First-principles data

Q: What does DFT (PBEsol) give for tetragonal Th2Ru2In (P4/mbm)?
A: The heat of formation is -0.4 eV/atom.

Task: estimate the r2SCAN+rVV10 result for triclinic Ti15S28 (P-1).
Answer: heat of formation -1.6 eV/atom

Task: estimate the DFT (r2SCAN) result for tetragonal RuO2 (I41/amd).
Answer: heat of formation -1.0 eV/atom
Measurements on RuO2 (P42/mnm) find a formation enthalpy of -72.8 kcal/mol (298 K).

Q: What does r2SCAN+rVV10 give for SnSi7 (Cmcm)?
A: The heat of formation is 0.1 eV/atom.

Q: What does revTPSS give for hexagonal CrCo2 (P63/mmc)?
A: The heat of formation is 0.1 eV/atom.

Q: What does DFT (r2SCAN) give for cubic Ni6RhO8 (Fm-3m)?
A: The heat of formation is -1.1 eV/atom.

Task: estimate the r2SCANh result for rhombohedral Zn6Ti13O32 (R3).
Answer: heat of formation -2.9 eV/atom

Task: estimate the r2SCAN+rVV10 result for cubic Ge20Sb3I4 (Pm-3n).
Answer: heat of formation 0.0 eV/atom

Q: What does DFT (r2SCAN) give for cubic Sc6WN8 (Fm-3m)?
A: The heat of formation is -1.8 eV/atom.

Task: estimate the r2SCAN+rVV10 result for greenockite (CdS).
Answer: heat of formation -0.8 eV/atom
Experiment gives it a formation enthalpy of -162 kJ/mol (α (hexagonal), 298 K).

Task: estimate the DFT (r2SCAN) result for tetragonal Ni5Be4Te (P4/nmm).
Answer: heat of formation -0.4 eV/atom

Q: What does r2SCAN+U+rVV10 give for rhombohedral MgFe2O4 (R-3m)?
A: The heat of formation is -2.0 eV/atom.
In experiments on MgFe2O4 (magnesioferrite, cubic, Fd-3m), the formation enthalpy is -1430 kJ/mol (298 K).